{"formula": "CN", "sg": "Pnnm, orthorhombic", "xc": "r2SCAN", "elastic constant (C11) [GPa]": 698, "elastic constant (C12) [GPa]": 207, "elastic constant (C13) [GPa]": 145, "elastic constant (C22) [GPa]": 547, "elastic constant (C23) [GPa]": 88.2, "elastic constant (C33) [GPa]": 1249}
{"formula": "V₅S₈", "sg": "P1̄, triclinic", "xc": "r2SCAN", "elastic constant (C45) [GPa]": -4.5, "elastic constant (C46) [GPa]": 3.1, "elastic constant (C56) [GPa]": 4.5}
{"formula": "RbUO₃Cl", "sg": "P2₁/m, monoclinic", "xc": "r2SCAN", "elastic constant (C11) [GPa]": 50.5, "elastic constant (C12) [GPa]": 21.7, "elastic constant (C13) [GPa]": 11.9, "elastic constant (C22) [GPa]": 109, "elastic constant (C23) [GPa]": 9.9, "elastic constant (C33) [GPa]": 28.5}
{"formula": "KBPO₄F", "sg": "Cc, monoclinic", "xc": "r2SCAN", "elastic constant (C44) [GPa]": 21.6, "elastic constant (C55) [GPa]": 21.4, "elastic constant (C66) [GPa]": 45.3, "elastic constant (C15) [GPa]": 1.8, "elastic constant (C25) [GPa]": -0.3, "elastic constant (C35) [GPa]": 1.2}
{"formula": "Pd2ZnIn2", "sg": "P-3m1", "xc": "r2SCAN", "elastic constant (C11) [GPa]": 154, "elastic constant (C12) [GPa]": 93.0, "elastic constant (C13) [GPa]": 79.9, "elastic constant (C33) [GPa]": 198, "elastic constant (C44) [GPa]": 50.0, "elastic constant (C14) [GPa]": -7.9}
{"formula": "Sr₂Bi₂O₂Se₃", "sg": "C2/m, monoclinic", "xc": "r2SCAN", "elastic constant (C46) [GPa]": -1.2}
{"formula": "CsV(SO₄)₂", "sg": "P3̄, trigonal", "xc": "r²SCAN+U", "elastic constant (C15) [GPa]": -1.6}
{"formula": "Zr₁₂AgZn₃", "sg": "P4/mmm, tetragonal", "xc": "r2SCAN", "elastic constant (C11) [GPa]": 141, "elastic constant (C12) [GPa]": 75.2, "elastic constant (C13) [GPa]": 75.8, "elastic constant (C33) [GPa]": 142, "elastic constant (C44) [GPa]": 45.4, "elastic constant (C66) [GPa]": 50.4}
{"formula": "Ni₅Ir", "sg": "Amm2, orthorhombic", "xc": "r2SCAN", "elastic constant (C44) [GPa]": 103, "elastic constant (C55) [GPa]": 66.5, "elastic constant (C66) [GPa]": 63.9}
{"formula": "Cu₂PtO₄", "sg": "C2/m, monoclinic", "xc": "r2SCAN", "elastic constant (C11) [GPa]": 150, "elastic constant (C12) [GPa]": 90.6, "elastic constant (C13) [GPa]": 86.9, "elastic constant (C22) [GPa]": 268, "elastic constant (C23) [GPa]": 129, "elastic constant (C33) [GPa]": 142}
{"formula": "Zr₂Ta₃Ru", "sg": "P6₃/mmc, hexagonal", "xc": "r2SCAN", "elastic constant (C11) [GPa]": 284, "elastic constant (C12) [GPa]": 115, "elastic constant (C13) [GPa]": 128, "elastic constant (C33) [GPa]": 300, "elastic constant (C44) [GPa]": 64.6}
{"formula": "CrVO₃", "sg": "R3c, rhombohedral", "xc": "r²SCAN+U", "elastic constant (C11) [GPa]": 364, "elastic constant (C12) [GPa]": 147, "elastic constant (C13) [GPa]": 170, "elastic constant (C33) [GPa]": 355, "elastic constant (C44) [GPa]": 111, "elastic constant (C14) [GPa]": -7.4}
{"formula": "Y2NbIr4Si3", "sg": "P-4m2", "xc": "r2SCAN", "elastic constant (C11) [GPa]": 257, "elastic constant (C12) [GPa]": 164, "elastic constant (C13) [GPa]": 152, "elastic constant (C33) [GPa]": 272, "elastic constant (C44) [GPa]": 61.3, "elastic constant (C66) [GPa]": 104}
{"formula": "Al2Si2O5(OH)4", "sg": "Cc", "xc": "r²SCAN+rVV10", "elastic constant (C11) [GPa]": 160, "elastic constant (C12) [GPa]": 33.7, "elastic constant (C13) [GPa]": 9.4, "elastic constant (C22) [GPa]": 151, "elastic constant (C23) [GPa]": -0.6, "elastic constant (C33) [GPa]": 87.3}
{"formula": "MnAsO4·H2O", "sg": "C2/c", "xc": "r²SCAN+U", "elastic constant (C44) [GPa]": 34.4, "elastic constant (C55) [GPa]": 45.5, "elastic constant (C66) [GPa]": 36.9, "elastic constant (C15) [GPa]": -25.8, "elastic constant (C25) [GPa]": -6.7, "elastic constant (C35) [GPa]": -17.5}
{"formula": "Cu₂Au₂Zn₇", "sg": "C2/m, monoclinic", "xc": "r2SCAN", "elastic constant (C11) [GPa]": 160, "elastic constant (C12) [GPa]": 83.9, "elastic constant (C13) [GPa]": 92.9, "elastic constant (C22) [GPa]": 176, "elastic constant (C23) [GPa]": 91.8, "elastic constant (C33) [GPa]": 188}
{"formula": "Ba₄TeSeS₂", "sg": "P2/m, monoclinic", "xc": "r²SCAN+rVV10", "elastic constant (C11) [GPa]": 69.6, "elastic constant (C12) [GPa]": 22.5, "elastic constant (C13) [GPa]": 30.1, "elastic constant (C22) [GPa]": 70.0, "elastic constant (C23) [GPa]": 30.1, "elastic constant (C33) [GPa]": 61.7}
{"formula": "Sr4Zn3Ga", "sg": "Pmm2", "xc": "r2SCAN", "elastic constant (C44) [GPa]": 18.0, "elastic constant (C55) [GPa]": 11.2, "elastic constant (C66) [GPa]": 14.4}
{"formula": "Fe3Co", "sg": "Pmma", "xc": "r2SCAN", "elastic constant (C11) [GPa]": 288, "elastic constant (C12) [GPa]": 154, "elastic constant (C13) [GPa]": 147, "elastic constant (C22) [GPa]": 337, "elastic constant (C23) [GPa]": 93.4, "elastic constant (C33) [GPa]": 357}
{"formula": "Sr₅CaS₆", "sg": "C2/m, monoclinic", "xc": "r²SCAN+rVV10", "elastic constant (C44) [GPa]": 45.7, "elastic constant (C55) [GPa]": 45.9, "elastic constant (C66) [GPa]": 37.0, "elastic constant (C15) [GPa]": -12.4, "elastic constant (C25) [GPa]": 12.2, "elastic constant (C35) [GPa]": -0.1}
{"formula": "Sc7Fe2Te2", "sg": "Imm2", "xc": "r2SCAN", "elastic constant (C11) [GPa]": 113, "elastic constant (C12) [GPa]": 46.5, "elastic constant (C13) [GPa]": 45.9, "elastic constant (C22) [GPa]": 127, "elastic constant (C23) [GPa]": 47.1, "elastic constant (C33) [GPa]": 110}
{"formula": "SrV₂O(PO₄)₂", "sg": "Pnma, orthorhombic", "xc": "r²SCAN+U", "elastic constant (C44) [GPa]": 33.6, "elastic constant (C55) [GPa]": 22.7, "elastic constant (C66) [GPa]": 58.2}
{"formula": "FeOF3", "sg": "P-1", "xc": "r²SCAN+U+rVV10", "elastic constant (C45) [GPa]": -0.2, "elastic constant (C46) [GPa]": 0.0, "elastic constant (C56) [GPa]": -0.5}
{"formula": "La3NS3", "sg": "Pnma", "xc": "r2SCAN", "elastic constant (C11) [GPa]": 62.1, "elastic constant (C12) [GPa]": 52.6, "elastic constant (C13) [GPa]": 25.1, "elastic constant (C22) [GPa]": 131, "elastic constant (C23) [GPa]": 46.8, "elastic constant (C33) [GPa]": 93.8}